crystal & space group & system & theory & remark & result \\
\hline
copper mercury fluoride CuHgF$_5$ & C2/m, No. 12 & Al$_{\mathrm{Hg}}$ defect, 1 out of 4 & vdW-DF2 & - & net spin magnetisation per cell 1.032 μ_B; maximum local spin moment 0.891 μ_B \\
LiBrF$_4$ & I$\bar{4}$, No. 82 & Br$_{\mathrm{i}}^{×}$ defect, supercell size: 48 atoms & r²SCAN & doubtful & net spin magnetisation per cell 0.333 μ_B; maximum local spin moment 0.185 μ_B \\
GdH$_2$O$_2$Cl & P2$_1$/m, No. 11 & v$_{\mathrm{Gd}}^{×}$ defect, supercell size: 24 atoms & GGA-PBEsol & - & net spin magnetisation per cell 22 μ_B; maximum local spin moment 6.869 μ_B \\
magnesium zirconium sulfide Mg$_6$ZrS$_8$ & I4/mmm, No. 139 & Sb$_{\mathrm{S}}$ defect (6-fold site), 1 out of 16 & GGA-PBEsol & doubtful & net spin magnetisation per cell 0.327 μ_B; maximum local spin moment 0.083 μ_B \\
L12 Ni$_3$Mn & Pm$\bar{3}$m, No. 221 & Ge$_{\mathrm{Ni}}$ defect, 1 out of 24 & TM & doubtful & net spin magnetisation per cell 39.69 μ_B \\
As$_2$S$_5$ & Fdd2, No. 43 & Cl$_{\mathrm{S}}$ defect (next to 2 As), 1 out of 30 & GGA-PBEsol & - & net spin magnetisation per cell 1 μ_B; maximum local spin moment 0.323 μ_B \\
rhombohedral Sb$_2$Te$_3$ & - & Cr$_{\mathrm{Sb}}$ defect, 1 out of 14 & PBEsol+SOC & - & net spin magnetisation per cell 2.995 μ_B; maximum local spin moment 3.021 μ_B; maximum absolute local orbital moment 0.032 μ_B \\
cobalt phosphide Co$_2$P & Cm, No. 8 & - & r²SCAN & - & net spin magnetisation per cell 10.48 μ_B; maximum local spin moment 1.333 μ_B \\